Formula, Space group, System, Functional, Remark, γ_surf [J/m²], observed
BiCuSeO, P4/nmm, "(100) surface, 9.7 Å film", r²SCAN, -, 0.54, -
Co2PtAl, I4/mmm, "(100) surface, 5.5 Å film", EAM (force field), -, 1.95, -
TiO2(001) surface, No. 62, 4.5 Å film, AM05, doubtful: it includes the strain energy of another functional's geometry, 0.87, "TiO2 (rutile, P42/mnm): mean surface energy = 2.2 J/m² (surface enthalpy)"
ZnPdSr2Si6(010) surface, No. 8, 4.4 Å film, GGA-PBE, -, 0.73, -